Computed values

When Si(100) slab with HBr uptake of 5.1 molecules per square nanometre, built from the bare p(2×2) surface with buckled dimers (1.18 nm² cell) is calculated with HSE06//r2SCAN+rVV10 (remark: a rebuilt layer, which a real surface needn't reach; r2SCAN+rVV10 missed its lab check on level shifts), the E_HOMO of the slab (vs. vacuum level) is -6.18 eV and the LUMO level of the slab relative to vacuum is -4.34 eV.

When the etch step (*N)2(*NH)SiCl + HF(g) → (*N)2(*NH)SiF + HCl(g) (HF replacing Cl) on Cl/NH-terminated β-Si3N4(0001) (6.0 Cl/nm², 6.0 NH/nm²) (1.50 nm² cell) is calculated with r2SCAN+rVV10 (remark: one edge is a state of the slab's back), the vacuum-referenced highest occupied eigenvalue of the slab prior to the step is -6.42 eV, the LUMO level of the slab before the etch step (E_vac = 0) is -1.85 eV and the top of the slab's occupied states relative to vacuum at the end of the step, with any evolved gas removed is -6.41 eV.

When initially bare monoclinic ZrO2(-111), after adsorbing 0.8 HF per nm² (1.33 nm² cell) is calculated with r2SCAN+rVV10, the E_HOMO of the slab (vs. vacuum level) is -6.76 eV and the LUMO level of the slab relative to vacuum is -2.65 eV.

We ran r2SCAN+rVV10 on the etch step (*CH2)(*O)2SiF + HF(g) → (*CH2)(*O)SiF2 + *OH (HF breaking the Si-O back bond; CH2 in place of one of the site's O neighbours) on (101) surface of α-cristobalite SiO2 with a single-silanol density of 4.9 nm⁻² (1.63 nm² cell) and found that its vacuum-referenced highest occupied eigenvalue of the slab prior to the step is -8.18 eV, its LUMO level of the slab before the etch step (E_vac = 0) is -1.49 eV and its outward dipole moment of the cell at the TS relative to the unreacted surface is 0.00 e Å.

We ran r2SCAN+rVV10 on a neutral Bi atom on Si's site in 2×1-reconstructed silicon (001) surface passivated with hydrogen (2.36 nm² cell) (remark: its k-points omit Γ, so the gap may be too wide) and found that its highest occupied level of the slab (with Bi in the top atomic layer, without that site's H, relative to vacuum) is -4.98 eV and its lowest unoccupied level of the slab (with Bi in the top atomic layer, without that site's H, relative to vacuum) is -3.62 eV.

When Cl adsorbed on clean GaAs(110), coverage 17.7 nm⁻² (1.35 nm² cell) is calculated with r2SCAN+rVV10 (remark: a rebuilt layer, which a real surface needn't reach; this method missed its lab check on level shifts), the E_HOMO of the slab (vs. vacuum level) is -6.51 eV and the LUMO level of the slab relative to vacuum is -5.51 eV.

When the etch step SOCl2(g) → Cl (on 1 Al) + SOCl (on 1 Al and 1 N) (SOCl2 breaking its S-Cl bond) on bare AlN(10-10) (0.93 nm² cell) is calculated with r2SCAN+rVV10, the vacuum-referenced highest occupied eigenvalue of the slab prior to the step is -5.84 eV, the LUMO level of the slab before the etch step (E_vac = 0) is -2.73 eV and the change in surface-normal dipole per cell with products adsorbed vs. the pre-reaction surface (outward positive) is -0.44 e Å.

We ran r2SCAN+rVV10 on the etch step HCl(g) → Cl (on 1 In) + H (on 1 O) (HCl splitting its H-Cl bond, starting over In and O) on hydroxylated bixbyite In2O3(111), with 3.4 bridging OH per nm² (1.78 nm² cell) and found that its vacuum-referenced highest occupied eigenvalue of the slab prior to the step is -5.78 eV, its LUMO level of the slab before the etch step (E_vac = 0) is -4.04 eV and its change in surface-normal dipole per cell with products adsorbed vs. the pre-reaction surface (outward positive) is -0.36 e Å.

We ran r2SCAN+rVV10 on a neutral Sn atom on C's site in H-covered diamond(111) (0.88 nm² cell) (remark: includes a rearrangement of the surface; its k-points omit Γ, so the gap may be too wide) and found that its highest occupied level of the slab (with Sn in the third atomic layer, relative to vacuum) is -3.21 eV, its lowest unoccupied level of the slab (with Sn in the third atomic layer, relative to vacuum) is -0.54 eV, its highest occupied level of the slab (with Sn in the fourth atomic layer, relative to vacuum) is -3.27 eV and its lowest unoccupied level of the slab (with Sn in the fourth atomic layer, relative to vacuum) is -0.61 eV.

When initially bare anatase TiO2(101), after adsorbing 1.7 HF per nm² (1.16 nm² cell) is calculated with r2SCAN+rVV10, the E_HOMO of the slab (vs. vacuum level) is -7.81 eV and the LUMO level of the slab relative to vacuum is -5.05 eV.

When amorphous HfO2 with 5.0 Br per nm² put in place of OH, relative to a starting surface with 6.7 OH per nm² (1.20 nm² cell) is calculated with r2SCAN+rVV10 (remark: a rebuilt layer, which a real surface needn't reach; one patch of a glass that a learned potential made), the E_HOMO of the slab (vs. vacuum level) is -7.38 eV and the LUMO level of the slab relative to vacuum is -3.41 eV.

When the reaction O-H* + HfCp(NMe2)3 → O-Hf(C5H5)(NMe2)2* + HNMe2 (first ligand exchange) on amorphous Ta2O5 with 4.7 OH per nm² (1.27 nm² cell) is calculated with r2SCAN+rVV10 (remark: one patch of a glass that a learned potential made), the position of the slab's highest filled level on the vacuum scale prior to the reaction step is -6.64 eV, the vacuum-aligned lowest empty level of the slab before the surface reaction is -2.91 eV, the top of the slab's occupied states referenced to vacuum after the step once any gaseous product has left is -4.89 eV and the lowest unoccupied energy level of the product slab with respect to vacuum, without any gaseous by-product is -2.44 eV.